At the r2SCAN level, the (0001) facet of NbNi3 in P63/mmc (film thickness 4.3 Å) shows a workfunction of 4.9 eV.
At the PBEsol level, the (110) facet of ZrW2MoN2 in P4mm (film thickness 8.5 Å) shows a workfunction of 4.0 eV.
At the HSE06 level, the (11-20) facet of TiNb3C3 in R3m (film thickness 6.2 Å) shows a workfunction of 3.5 eV.
According to SCAN+rVV10, a (010) film of HfIn2 (about 14 Å thick, with Sn for the outermost In) has a workfunction of 4.0 eV.
At the HSE06 level, a (010) thin film of Hf5TaC6 (~15 Å slab cut parallel to {110} of the cubic parent structure, with Si occupying the outermost C sites) shows a workfunction of 4.9 eV.
According to PBEsol, the (001) facet of Sr4Ag in I4/m (film thickness 4.0 Å) has a workfunction of 2.7 eV.
At the GAM level, a (101) thin film of Sr3Co2O4Cl2 (approx. thickness 8 Å, Mn instead of the outermost Co) shows a workfunction of 3.3 eV.
According to SOGGA, a (001) film of Au5Cu4 (about 7 Å thick) has a workfunction of 4.7 eV.
According to PBEsol, the (110) facet of NbPt3Al2 in P4/mmm (film thickness 8.0 Å) has a workfunction of 4.7 eV.
At the optB88-vdW level, the (100) surface of SrRhGa in P4/nmm (17.4 Å film) (remark: doubtful) shows a workfunction of 2.6 eV.
According to MS-PBEl, the (100) facet of AgPSe in Pnma (film thickness 18.4 Å) has a workfunction of 4.3 eV.
According to TM, a 2D form of Cu2MoBr6 in R-3 (layer count 2) has a workfunction of 5.7 eV.